Computed values

- La2Sr2S3OCl2 (Pm): DFT-r2SCAN (remark: doubtful) hole mass (harmonic mean over directions) 2.890 m_e
- ordered Ti$_{0.5}$Zr$_{0.5}$B$_{2}$ (No. 191): DFT (LDA) volume 9 Å³ per atom
- In$_{3}$Ga$_{3}$NPSb$_{4}$ (No. 25): SOGGA formation energy 0.0 eV per atom
- MgPt2Al (I4/mmm): MACE-MPA-0 (machine-learned potential) formation energy -0.9 eV per atom
- ordered In$_{0.25}$Al$_{0.75}$N (No. 6), on the lattice of GaAl3N4: r²SCANh calculated band gap 3.8 eV
- FrCs$_{3}$I$_{4}$ (No. 65): DFT-PBEsol (remark: doubtful) hole mass (harmonic mean over directions) 1.114 m_e
- 9R-barium ruthenate (No. 166): DFT-r2SCAN lattice constant a 5.752 Å, lattice constant c 21.55 Å, density 6.934 g/cm³, mean distance to the nearest neighbour 2.166 Å, shortest distance from Ba to its first shell of neighbours 2.876 Å, longest distance from Ba to its first shell of neighbours 2.982 Å; vs lab value: a = 5.747, c = 21.602 Å (9R)
- YNiB2 (Amm2): HISS calculated band gap 0.0 eV